First-principles data

| formula | space group | method | remark | result |
|---|---|---|---|---|
| Mg5Au4Al4 | I4/m | r²SCAN | - | width of the hyperbolic region 0.00 eV; mean ε2 over 800–2500 nm (interband only, no Drude term) 64 |
| Na2LiBe2F7 | P-421m | r²SCAN | - | effective mass of holes in the a–b plane 17 m_e; hole effective mass along [001] 3.6 m_e |
| Cs3PbZn2F9 | P-3m1 | r²SCAN | - | conduction-band density-of-states effective mass 0.53 m_e; conduction band effective density of states Nc at 300 K 9.7e+18 cm⁻³; gap to the next-higher conduction band 0.69 eV; mh* 1.2 m_e; mh* (DOS) 1.9 m_e; valence-band effective DOS at 300 K 6.6e+19 cm⁻³ |
| Ti2FeAl2 | I41/amd | r²SCAN | - | L* 80; a* 2; colour coordinate b* 1; chroma in the CIE L*a*b* colour space 2 |
| Ba3FeSbO7 | I4mm | r²SCAN+U | - | K/G 1.80; speed of sound (longitudinal) 5.25 km/s; transverse acoustic velocity 2.96 km/s; average sound velocity 3.30 km/s; Debye temp. 397 K; glass limit of κ_lat 1.0 W/(m·K) |
| HoBi2O4Cl | P4/mmm | GW (G0W0 from r²SCAN) | 4f levels left out | computed minimum direct band gap 3.11 eV; Z_VBM 0.78; quasiparticle residue at the bottom of the conduction band 0.83; computed Eg^SOC 2.74 eV; computed SOC-corrected minimum direct gap 2.96 eV |
| CsCu3TiSe4 | P21/m | r²SCAN+rVV10 | - | average Bader volume per Cs atom 37.5 Å³; average Bader volume per Cu atom 13.8 Å³; average Bader volume per Ti atom 10.5 Å³; average Bader volume per Se atom 31.6 Å³ |
| Ca3Al2O6 | I4/mmm | r²SCAN | - | K/G 1.89; speed of sound (longitudinal) 8.47 km/s; transverse acoustic velocity 4.72 km/s; average sound velocity 5.25 km/s; Debye temp. 694 K; glass limit of κ_lat 2.0 W/(m·K) |
| Cs3PbCd2F9 | P-3m1 | r²SCAN | - | conduction-band density-of-states effective mass 0.57 m_e; conduction band effective density of states Nc at 300 K 1.1e+19 cm⁻³; gap to the next-higher conduction band 1.31 eV; mh* 1.2 m_e; mh* (DOS) 1.9 m_e; valence-band effective DOS at 300 K 6.5e+19 cm⁻³ |
| CsIn5S8 | C2/m | HSE | - | computed minimum direct band gap 2.39 eV; computed Eg^SOC 2.32 eV |
| Np2O2Cl5 | C2/m | r²SCAN+U | - | magnitude of the Np spin magnetic moment with spin-orbit coupling 2.04 Bohr magnetons; magnitude of the O spin magnetic moment with spin-orbit coupling 0.14 Bohr magnetons; net μ_spin (SOC) 4.77 μB per formula unit |
| CsUVO6 | P21/c | r²SCAN | - | m*h,b 3.4 m_e; hole mass along an axis tilted 14° from [10−1] 7.7 m_e; hole mass along an axis tilted 7° from [101] 15 m_e |
| La3AgC | C2/m | r²SCAN | - | 11 component of the elastic stiffness tensor in Voigt notation 51.0 GPa; 12 component of the elastic stiffness tensor in Voigt notation 31.7 GPa; 13 component of the elastic stiffness tensor in Voigt notation 31.8 GPa; 22 component of the elastic stiffness tensor in Voigt notation 61.8 GPa; 23 component of the elastic stiffness tensor in Voigt notation 29.1 GPa; 33 component of the elastic stiffness tensor in Voigt notation 76.1 GPa |
| Lu3Mg2CrS8 | R-3m | r²SCAN shifted to the HSE06 gap | - | computed optical absorption onset relative to Eg 0.34 eV; absorption threshold for vertical transitions at α = 10 μm⁻¹ 3.09 eV; coefficient of direct absorption for 589 nm light 0.00 per μm; photovoltaic efficiency limit of a 0.5 μm film from direct optical transitions 6.6 % |
| Rh3As2 | P21/m | r²SCAN | - | V/N 18 Å3/atom |
| PtBe | Pm-3m | r²SCAN | - | intraband plasma frequency 6.89 eV; Fermi velocity vF (rms) 6.77 ×10⁵ m/s; electrical resistivity times electron MFP 10.2 ×10⁻¹⁶ Ω m² |
| Y2TaCo2 | Immm | r²SCAN | - | 11 component of the elastic stiffness tensor in Voigt notation 120 GPa; 12 component of the elastic stiffness tensor in Voigt notation 111 GPa; 13 component of the elastic stiffness tensor in Voigt notation 68.9 GPa; 22 component of the elastic stiffness tensor in Voigt notation 156 GPa; 23 component of the elastic stiffness tensor in Voigt notation 47.2 GPa; 33 component of the elastic stiffness tensor in Voigt notation 150 GPa |
| TaNb2W | P2/m | r²SCAN | - | V/N 17 Å3/atom |
| PbCuTe2O7 | Pbcm | r²SCAN+U | - | mean combined spin moment of each Cu atom and the polarization it induces 1 Bohr magnetons |
| LaMgRh | Pnma | r²SCAN | - | computed band gap Eg 0.0 eV |
| Ba4GdPd3O12 | C2/m | r²SCAN | - | formation energy per atom -2.0 eV atom⁻¹ |
| Ti2VFe3 | P4/mmm | r²SCAN | - | formation energy per atom -0.2 eV atom⁻¹ |
| YRh3B2 | P6/mmm | r²SCAN | - | average Bader volume per Y atom 14.0 Å³; average Bader volume per Rh atom 16.2 Å³; average Bader volume per B atom 7.9 Å³ |
| CuInHfSe3 | P21/m | r²SCAN | - | incompressibility 37 GPa |